Simulation summary

| crystal | space group | functional | energy of formation [eV per atom] | experiment |
|---|---|---|---|---|
| monoclinic NbTe2 | C2/m, No. 12 | r2SCAN+rVV10 | -0.54 | - |
| In2SnTe3 | I4/mmm | r2SCAN+rVV10 | -0.34 | - |
| LaLu3Ti4O14 | R32, No. 155 | PBEsol | -3.37 | - |
| CdZn5Se3S3 | P1, No. 1 | HSE06 | -0.89 | - |
| PmMgGe | I4/mmm, No. 139 | r2SCAN | -0.76 | - |
| Rb2YF5 | Pnma, No. 62 | r2SCAN | -3.75 | - |
| Nb2CH | R-3m, No. 166 | r2SCAN | -0.53 | - |
| FeCoSi2 | P21, No. 4 | r2SCAN | -0.40 | - |
| NaPb2IO6 | Fm-3m, No. 225 | r2SCAN | -1.04 | - |
| ZnAl4ON4 | R3m, No. 160 | r2SCAN | -1.63 | - |
| WReIrB6 | Ama2, No. 40 | r2SCAN | -0.35 | - |
| B20 OsSi | - | r2SCAN | -0.38 | formation enthalpy = -65.2 kJ/mol (298 K) |
| Mg2InO2(BO3) | P2/m, No. 10 | PBEsol | -2.35 | - |
| AgZn3 | Pmmn, No. 59 | r2SCAN | -0.04 | AgZn3 (P63/mmc): formation enthalpy = -21.8 kJ/mol (298 K) |
| AgCdGaTe3 | Cm | r2SCAN+rVV10 | -0.35 | - |
| tetragonal Mo2B | I4/mcm, No. 140 | r2SCAN | -0.33 | formation enthalpy = -25.5 kcal/mol (298 K) |